Crystal	Symmetry	System	Method	Average nearest-neighbor distance [Å]	Slab thickness between the outermost nuclei [Å]	min. internuclear distance [Å]
(110) Ca3Pd2Au surface	#123	9.9 Å film	r²SCAN	2.918	7.727	2.847
(100) Ni8In surface	#139	7.6 Å film	r²SCAN	2.384	6.156	2.318